Within r²SCAN+rVV10, averaged at 300 K, tellurium chloride pentafluoride (TeClF5) in P1, No. 1 is found to have an average effective mass of holes of 11.58 m0.
Within r²SCAN+rVV10, averaged at 300 K, the scandium indium fluoride ScInF6 in R-3, No. 148 is found to have an average effective mass of holes of 9.89 m0.
the lead indium fluoride PbInF7 in P21/c, No. 14 was studied in r²SCAN+rVV10, averaged at 300 K, where its average effective mass of holes equals 19.49 m0.
Within r²SCAN+rVV10, averaged at 300 K, LiInF4 in Pbcn is found to have an average effective mass of holes of 9.36 m0.
CdNa2Br2F2 in I4/mmm, No. 139 was studied in r²SCAN, averaged at 300 K, where its average effective mass of holes equals 2.44 m0.
Within r²SCAN+rVV10, averaged at 300 K, LiGeBO4 in I-4, No. 82 is found to have an average effective mass of holes of 4.72 m0.
HfCl2F2 in I4/mmm, No. 139 was studied in r²SCAN+rVV10, averaged at 300 K, where its average effective mass of holes equals 2.07 m0.
ilmenite magnesium metastannate was studied in r²SCAN+rVV10, averaged at 300 K, where its average effective mass of holes equals 2.66 m0.
Within r²SCAN+rVV10, averaged at 300 K, sodium hexafluoroplumbate (Na2PbF6) in Immm, No. 71 is found to have an average effective mass of holes of 4.31 m0.
lithium hexafluoroplumbate (Li2PbF6) in P-31m, No. 162 was studied in r²SCAN+rVV10, averaged at 300 K, where its average effective mass of holes equals 7.76 m0.
BaPbB2O6 in R-3, No. 148 was studied in a calculation of effective masses (r²SCAN on HSE06+D3's structure, without spin-orbit coupling), where its average effective mass of holes equals 3.90 m0, its m*_DOS,e equals 1.10 m0, its lightest principal electron mass equals 0.70 m0, its m*e along the heaviest axis equals 3.65 m0, its interband spacing to the next-higher band at the electron band edge equals 3.75 eV and its hole DOS mass equals 8.00 m0.
Within r²SCAN+D4, averaged at 300 K, CdSb2O4 in C2/m, No. 12 is found to have an average effective mass of holes of 1.22 m0.
BiBaO2I in Cmcm, No. 63 was studied in r²SCAN, averaged at 300 K, where its average effective mass of holes equals 2.71 m0.
Within r²SCAN, averaged at 300 K, the rubidium cadmium fluoride Rb2CdF4 in I4/mmm, No. 139 is found to have an average effective mass of holes of 1.63 m0.
Within r²SCAN+rVV10, averaged at 300 K, LaTiSbO6 in P312 is found to have an average effective mass of holes of 7.54 m0.
Within r²SCAN+rVV10, averaged at 300 K, AlAsO4 in R32 is found to have an average effective mass of holes of 23.79 m0.